one added water molecule (whole or as two hydroxyls) in amorphous In-Ga-Zn oxide (In:Ga:Zn = 5:1:3), mean over sites beside voids, Fermi level at the conduction band minimum, against water vapour | r2SCAN (remark: a learned potential made the glass; not checked against measurements, and a related check on crystals missed; without dispersion) | formation energy (charge 0, as two hydroxyls) -1.30 eV | formation energy (charge 0, as a whole molecule) -0.44 eV
Ti(NH3)I adsorbed on the N/Ti-terminated TiN(100) surface | RPBE//rev-vdW-DF2 (remark: the same calculation in rev-vdW-DF2 missed its lab check) | formation energy (reference phases: Ti(s), HI(g), NH3(g), H2(g)) -0.93 eV